{"compound": "InAgTe2", "space_group": "P-421m", "system": "+3% biaxial strain in the (100) plane", "method": "r2SCAN", "elastic strain energy [meV per atom]": 8.400, "average in-plane normal stress (+ tensile, − compressive) [GPa]": 1.500}
{"compound": "orthorhombic YRe₂SiC", "space_group": "Cmcm", "system": "+2% biaxial strain in the (001) plane, other dimensions held", "method": "SevenNet-0 (machine-learned potential)", "elastic strain energy [meV per atom]": 15.88, "average in-plane normal stress (+ tensile, − compressive) [GPa]": 7.805}
{"compound": "tetragonal Mn₂OSe", "space_group": "P-4m2", "system": "-1% biaxial strain in the (001) plane", "method": "PET-OMat-S (machine-learned potential)", "elastic strain energy [meV per atom]": 1.593, "average in-plane normal stress (+ tensile, − compressive) [GPa]": 0.737}
{"compound": "InGaSSe", "system": "isolated sheet, +1% biaxial strain in its plane", "method": "r2SCAN", "elastic strain energy [meV per atom]": 1.600, "average in-plane stress (tensile positive) [N/m]": 0.879, "harmonic mean of the directional hole effective masses [m₀]": 2.766}
{"compound": "orthorhombic copper iron tin sulfide", "space_group": "Fmm2", "system": "-1.5% biaxial strain in the (001) plane", "method": "SevenNet-l3i5 (machine-learned potential)", "elastic strain energy [meV per atom]": 1.799, "average in-plane normal stress (+ tensile, − compressive) [GPa]": -0.969}
{"compound": "tetragonal CdZnO₂", "space_group": "P-4m2", "system": "-0.75% uniaxial strain along [100]", "method": "revPBE+D3", "elastic strain energy [meV per atom]": 0.160, "uniaxial stress (tension positive) [GPa]": -0.424}
{"compound": "PdNiGeSi", "space_group": "Pm", "system": "+0.8% uniaxial strain along [100]", "method": "r2SCAN", "remark": "doubtful: the k-mesh, or the interpolation on it, may be too coarse", "elastic strain energy [meV per atom]": 0.540, "uniaxial stress (tension positive) [GPa]": 0.827}
{"compound": "tetragonal BaCaHfZrO₆", "space_group": "I-4", "system": "-0.5% biaxial strain in the (100) plane", "method": "MACE-MPA-0 (machine-learned potential)", "elastic strain energy [meV per atom]": 0.703, "average in-plane normal stress (+ tensile, − compressive) [GPa]": -1.596}